ThBaP2O8 (space group C2/c, no. 15), neutral Th vacancy, 48-atom cell
functional: mTASK
net μ_spin per cell: 3.957 μB
highest spin magnetic moment among all atomic sites: 0.615 μB

In6N4PAs (space group P3m1, no. 156), neutral In vacancy (site 3 of 6), 36-atom cell
functional: PBEsol
remark: doubtful
net μ_spin per cell: 0.253 μB
highest spin magnetic moment among all atomic sites: 0.047 μB

ordered InSe0.75S0.25 (space group R3m, no. 160), Pb atom occupying an In lattice site (site 1 of 4), 1 in 16
functional: rVV10
remark: doubtful: the moment doesn't fit the electron count, so bands are partly filled on this k-mesh
net μ_spin per cell: 0.630 μB
highest spin magnetic moment among all atomic sites: 0.085 μB

AlBaGeF (space group P4/nmm, no. 129), neutral Cu interstitial defect, 32-atom cell
functional: r2SCANh
remark: doubtful
net μ_spin per cell: 0.250 μB
highest spin magnetic moment among all atomic sites: 0.028 μB

PtSeTe (space group P3m1), Fe substituting for Pt (site 2 of 4), 25% Fe
functional: HSE06
net μ_spin per cell: 4.63 μB
highest spin magnetic moment among all atomic sites: 3.832 μB

zircon-type VBiO4, Zr atom occupying a Bi lattice site, 1 in 6
functional: optB88-vdW
net μ_spin per cell: 0.998 μB
highest spin magnetic moment among all atomic sites: 0.186 μB

pseudobrookite-type TiAl2O5, Cr atom occupying an Al lattice site, 25% Cr
functional: r2SCAN+rVV10
net μ_spin per cell: 3 μB
highest spin magnetic moment among all atomic sites: 2.457 μB

HfAuAl (space group F-43m), neutral Hf-on-Al antisite, 48-atom cell
functional: PBEsol
net μ_spin per cell: 1 μB
highest spin magnetic moment among all atomic sites: 0.353 μB

Na2GeSe3 (space group P21/c, no. 14), Br atom occupying a Se lattice site (site 2 of 3), 1 in 24
functional: r²SCAN
net μ_spin per cell: 1 μB
highest spin magnetic moment among all atomic sites: 0.222 μB

CdZn3S2Te2 (space group Cm), Ga substituting for Zn (site 6 of 6), 1 in 12
functional: HSE06
remark: doubtful
net μ_spin per cell: 0.500 μB
highest spin magnetic moment among all atomic sites: 0.160 μB

Sn3HfS7Se (space group Cm, no. 8), As atom occupying a S lattice site (site 5 of 7), 1 in 14
functional: rVV10
remark: doubtful: it relaxed to a cell whose proportions differ from the given one's by over 8%
net μ_spin per cell: 0.999 μB
highest spin magnetic moment among all atomic sites: 0.338 μB

TiHf2NbO8 (space group Cmmm), neutral O vacancy (next to 2 Hf and 1 Ti), 24-atom cell
functional: r2SCAN+D3(BJ)
net μ_spin per cell: 2 μB
highest spin magnetic moment among all atomic sites: 0.676 μB

IrCs2OCl5 (space group Cmcm, no. 63), neutral Ir vacancy, 36-atom cell
functional: PBEsol
net μ_spin per cell: 5 μB
highest spin magnetic moment among all atomic sites: 0.752 μB

delafossite CuGaO2 (space group R-3m), Mo substituting for Ga, 14.3% Mo
functional: GAM
net μ_spin per cell: 3 μB
highest spin magnetic moment among all atomic sites: 2.570 μB

Al2SSe2 (space group I41md), P substituting for S, 1 in 6
functional: optPBE-vdW
net μ_spin per cell: 1 μB
highest spin magnetic moment among all atomic sites: 0.338 μB

FeNaSO4F (space group P-1, no. 2), N atom occupying an O lattice site (site 4 of 4), 1 in 16
functional: HSE06
net μ_spin per cell: 1 μB
highest spin magnetic moment among all atomic sites: 4.060 μB

ZnHg2Mg3Te6 (space group P3m1, no. 156), neutral Mg vacancy (site 3 of 3), 36-atom cell
functional: EV93
remark: doubtful: the moment doesn't fit the electron count, so bands are partly filled on this k-mesh
net μ_spin per cell: 1.608 μB
highest spin magnetic moment among all atomic sites: 0.215 μB

As2Se3 (space group C2/m), Ti substituting for As (3-fold site), 1 in 12
functional: PBEsol+U+SOC
remark: doubtful: the moment doesn't fit the electron count, so bands are partly filled on this k-mesh
net μ_spin per cell: 0.502 μB
highest spin magnetic moment among all atomic sites: 0.377 μB
maximum magnitude of the site-projected orbital moment: 0.013 μB

CuCsS (space group Cmcm, no. 63), P atom occupying a S lattice site, 1 in 12
functional: LDA
net μ_spin per cell: 1 μB
highest spin magnetic moment among all atomic sites: 0.622 μB

zircon-type VLaO4, Ta atom occupying a La lattice site, 1 in 6
functional: LDA
net μ_spin per cell: 1.925 μB
highest spin magnetic moment among all atomic sites: 0.675 μB

ordered Sc0.2Al0.8N (space group Cm, no. 8), O atom occupying a N lattice site (site 4 of 5), 1 in 15
functional: HSE06
remark: doubtful
net μ_spin per cell: 0.250 μB
highest spin magnetic moment among all atomic sites: 0.039 μB

ordered GeS1.5Se0.5 (space group Cm, no. 8), P atom occupying a S lattice site (site 2 of 3), 16.7% P
functional: rVV10
net μ_spin per cell: 1 μB
highest spin magnetic moment among all atomic sites: 0.394 μB

CuCo2As2O8 (space group P-1), P substituting for As, 1 in 8
functional: r²SCAN
net μ_spin per cell: 28 μB
highest spin magnetic moment among all atomic sites: 2.646 μB

YHSe2, neutral Se vacancy (4-fold site) in a sheet, 32-atom cell
functional: r2SCAN+D3(BJ)-ATM
net μ_spin per cell: 0.000 μB
highest spin magnetic moment among all atomic sites: 0.090 μB

ordered In0.125Ga0.875Se0.75S0.25 (space group P3m1, no. 156), Pb atom occupying an In lattice site, 1 in 4
functional: rVV10
remark: doubtful: the moment doesn't fit the electron count, so bands are partly filled on this k-mesh
net μ_spin per cell: 0.556 μB
highest spin magnetic moment among all atomic sites: 0.098 μB

Sr2SnO4 (space group P42/ncm), K substituting for Sr, 1 in 8
functional: PBEsol
net μ_spin per cell: 1 μB
highest spin magnetic moment among all atomic sites: 0.122 μB

Zr3GeO8 (space group I-42m, no. 121), Ca atom occupying a Zr lattice site (8-fold site), 1 in 6
functional: r²SCAN
net μ_spin per cell: 2 μB
highest spin magnetic moment among all atomic sites: 0.244 μB

Ga4Rh2Mn (space group P4/mmm, no. 123), neutral Rh on the Ga site, 28-atom cell
functional: PBEsol
remark: doubtful
net μ_spin per cell: 0.939 μB

Na2CsSbSe4 (space group I-42m, no. 121), neutral Cs vacancy, 32-atom cell
functional: r²SCAN
remark: doubtful: the moment doesn't fit the electron count, so bands are partly filled on this k-mesh
net μ_spin per cell: 0.836 μB
highest spin magnetic moment among all atomic sites: 0.081 μB

tetragonal perovskite NbKO3, Eu atom occupying a K lattice site, 25% Eu
functional: r²SCAN
remark: doubtful
net μ_spin per cell: 6.335 μB
highest spin magnetic moment among all atomic sites: 6.729 μB

B-Ta2O5, Se atom occupying a Ta lattice site, 1 in 12
functional: PBEsol
net μ_spin per cell: 1 μB
highest spin magnetic moment among all atomic sites: 0.144 μB

PbSr4O5 (space group I4, no. 79), neutral Cu interstitial defect, 30-atom cell
functional: r2SCAN+rVV10
net μ_spin per cell: 1 μB
highest spin magnetic moment among all atomic sites: 0.110 μB